Calculations on tricarbonyl(trimethylenemethane)ruthenium adsorbed on a full inhibitor layer of FC6H4NH2 (bound by FC6H4NH2 → C6H5NF* + ½ H2; 2.5 per nm²) on bare ruthenium(0001) (cell footprint 1.57 nm²) with rev-vdW-DF2//r²SCAN+rVV10 (remark: not checked against measurements) yield an adsorption energy of the intact molecule, negative when bound of -0.56 eV.
With transition-state theory on optB88-vdW//r²SCAN+rVV10, we obtain for H2 adsorbed on a-HfO$_2$ (6.7 OH/nm²) after dissociative adsorption of WCl$_5$ into WCl$_4$* and Cl* (lateral cell area 1.19 nm², under 10 Pa of gas) (remark: not checked against measurements; one patch of a glass that a learned potential made) a common logarithm of the fraction of sites occupied by the intact molecule at equilibrium at 250 °C, disregarding reactions of -8.4.
With transition-state theory on rev-vdW-DF2//r²SCAN+rVV10, we obtain for the reaction Ru(cymene)(chd) → Ru(cymene)* + chd (with further changes of bonds; Ru(cymene)(chd) = (1,3-cyclohexadiene)(p-cymene)ruthenium) on TiN(111), with a full layer of O in the places of the next N, and H on one O in three (0.93 nm² cell, gas at 10 Pa) (remark: this method missed its lab check on sticking probabilities; crowded by its periodic images; other bonds change too; with estimated vibrations) a log10 of net reaction events per site per second at 150 °C, disregarding competing reactions of -10.1, a log10 of net reaction events per site per second at 250 °C, disregarding competing reactions of -8.3, a log10 of net reaction events per site per second at 350 °C, disregarding competing reactions of -7.0 and a log10 of net reaction events per site per second at 450 °C, disregarding competing reactions of -6.1.
Calculations on the reaction Si(NCO)4 → Si(NCO)3* + NCO* on bare copper(111) (lateral cell area 0.88 nm², under 10 Pa of gas) with transition-state theory on rev-vdW-DF2//r²SCAN+rVV10 (remark: this method missed its lab check on sticking probabilities; a higher saddle may lie on the way; an unconfirmed saddle) yield an Arrhenius parameter E$_a$ for the rate constant from the adsorbed state at 250 °C of 1.09 eV, a log10 of the rate constant from the adsorbed state in s⁻¹ at 250 °C of 0.9, a log10 of the backward rate constant (s⁻¹) at 250 °C of 2.3 and a log10 of the site-normalised forward rate (s⁻¹) at 250 °C, reverse step neglected of -8.0.
Calculations on the reaction Co(C5H5)* + H2 → CoH* + CpH on methylated amorphous SiO2 (a model of SiOCH), with 2.8 Si-CH3 and 1.4 OH per nm², carrying the product of O-H* + CoCp2 → O-Co(C5H5)* + CpH (1.45 nm² cell, gas at 10 Pa) with transition-state theory on HSE06-D3(BJ)//r²SCAN+rVV10 (remark: not checked against measurements; a spin crossing wasn't calculated; one patch of a glass that a learned potential made; the precursor's own reaction is doubtful; the slab may have a lower form) yield an Arrhenius parameter E$_a$ for the rate constant from the adsorbed state at 250 °C of 0.89 eV, a log10 of the rate constant from the adsorbed state in s⁻¹ at 250 °C of 3.5, a log10 of the backward rate constant (s⁻¹) at 250 °C of 10.3 and a log10 of the site-normalised forward rate (s⁻¹) at 250 °C, reverse step neglected of -9.9.
With transition-state theory on r²SCAN+rVV10, we obtain for the reaction MoCl5 → MoCl4* + Cl* at a full inhibitor layer of pinacolborane (bound by HBpin → BC6H12O2* + ½ H2; 2.7 per nm²) on bare W(110) (1.48 nm² cell, gas at 10 Pa) (remark: not checked against measurements; each molecule is taken to wait as the bound ion; from a constrained structure, not a true saddle; the adsorbed precursor is ionized, so this holds only at about one per cell; the inhibitors move aside, over an unknown barrier; the rate leaves out the wait in a deeper state, so may be far too fast; the top may be a constrained point on the way into the layer; with estimated vibrations) an Arrhenius parameter E$_a$ for the rate constant from the adsorbed state at 400 °C of 1.13 eV, a log10 of the forward prefactor in s⁻¹ at 400 °C, with the adsorbed state as the initial state of 12.2 and a log10 of the rate constant from the adsorbed state in s⁻¹ at 400 °C of 3.7.